{"compound": "GeMo2O7", "space_group": "P21", "method": "r2SCAN+rVV10", "volume [Å³/atom]": 10.7}
{"compound": "Cs5KAsI3", "space_group": "P4/nmm", "method": "r2SCAN+rVV10", "net magnetization [μB per atom]": 0.00}
{"compound": "MnTa19Nb4S16", "space_group": "Pm", "method": "LDA", "bulk modulus B [GPa]": 144}
{"compound": "BiRu2O5", "space_group": "Pnma", "method": "r2SCAN+rVV10", "volume [Å³/atom]": 11.2}